Computed values

When the (100) surface of K2Na3Cl5 (I4/mmm) (8.4 Å film) is calculated with PET-OMAD-S (machine-learned potential), the surface energy is 0.25 J/m2.

When the (001) surface of zirconium tantalum silicide (ZrTa2Si6) (C222) (20.1 Å slab) is calculated with RPBE (remark: doubtful: it includes the strain energy of another functional's geometry), the surface energy is 2.18 J/m2.

We ran PBE on the Ge1 O4 Si1(100) surface (P-421m) (8.7 Å slab) and found that its surface energy is 0.81 J/m2.

We ran EAM (force field) on the (110) surface of NiAu (P4/mmm) (8.3 Å film) and found that its surface energy is 1.31 J/m2.

When the (110) surface of EuB6 (europium hexaboride) (Pm-3m) (14.6 Å slab) is calculated with PBEsol, the surface energy is 3.15 J/m2.

When the intermetallic AuSn2(111) surface (Fm-3m) (11.5 Å slab) is calculated with LDA, the surface energy is 0.54 J/m2.

We ran PET-MAD-S 1.6 (machine-learned potential) on the (100) surface of tantalum molybdenum nitride (TaMoN) (P4/nmm) (6.2 Å slab) and found that its surface energy is 3.35 J/m2.

When the (0001) surface of indium copper oxide (InCu3O2) (R-3m) (13.0 Å slab) is calculated with PBE+U (remark: doubtful: it includes the strain energy of another functional's geometry), the surface energy is 0.11 J/m2.

We ran PBE on the (010) surface of bismuth scandium nitride (BiSc2N3) (Immm) (7.2 Å slab) and found that its surface energy is 0.63 J/m2.

When the zinc blende boron monophosphide(110) surface (11.2 Å slab) is calculated with PBEsol, the surface energy is 2.22 J/m2.

When the Al1 As2 In2 P1(010) surface (Cm) (8.2 Å slab) is calculated with PET-MAD-S 1.6 (machine-learned potential), the surface energy is 0.69 J/m2.

We ran LDA on the (100) surface of InGaAsSb (Pmm2) (10.9 Å film) (remark: doubtful: it includes the strain energy of another functional's geometry) and found that its surface energy is 0.52 J/m2.

We ran SevenNet-l3i5 (machine-learned potential) on the (100) surface of FeCoTe2 (Imm2) (7.9 Å film) and found that its surface energy is 0.48 J/m2.

When the (010) surface of clinosafflorite (cobalt diarsenide) (11.6 Å slab) is calculated with r²SCAN+rVV10 (remark: doubtful: it includes the strain energy of another functional's geometry), the surface energy is 1.62 J/m2.

We ran r2SCAN on the intermetallic Ag2Ni3Sn2(001) surface (C2/m) (5.1 Å slab) (remark: doubtful: it includes the strain energy of another functional's geometry) and found that its surface energy is 1.20 J/m2.

When the (001) surface of hydrophilite (calcium dichloride) (4.1 Å slab) is calculated with rSCAN (remark: doubtful: it includes the strain energy of another functional's geometry), the surface energy is 0.31 J/m2.

When the (001) surface of Pd2Ga (Pnma) (7.8 Å film) is calculated with PET-OMAD-S (machine-learned potential), the surface energy is 1.61 J/m2.

When the B2 YRh(110) surface (14.4 Å slab) is calculated with PET-MAD-S 1.6 (machine-learned potential), the surface energy is 1.41 J/m2.

We ran LAK on the Cd5 S2 Se1 Te2(11-20) surface (R3m) (6.5 Å slab) (remark: doubtful: it includes the strain energy of another functional's geometry) and found that its surface energy is 0.34 J/m2.

When the (0001) surface of zirconium nitride (Zr3N2) (R-3c) (10.5 Å slab) is calculated with PET-OMat-S (machine-learned potential), the surface energy is 2.16 J/m2.

When the intermetallic W3Mo2(010) surface (Fmmm) (4.5 Å slab) is calculated with optB88-vdW (remark: doubtful: it includes the strain energy of another functional's geometry), the surface energy is 3.10 J/m2.

When the (11-20) surface of InAlNSb (P3m1) (7.7 Å film) is calculated with PBE (remark: doubtful: it includes the strain energy of another functional's geometry), the surface energy is 0.13 J/m2.

We ran r2SCAN on the (101) surface of yttrium cobalt boride (YCo2B2) (I4/mmm) (13.3 Å slab) (remark: doubtful: it includes the strain energy of another functional's geometry) and found that its surface energy is 2.64 J/m2.

We ran r2SCAN on the C2 Hf3 N2 Ti1(110) surface (P4mm) (9.1 Å slab) and found that its surface energy is 1.58 J/m2.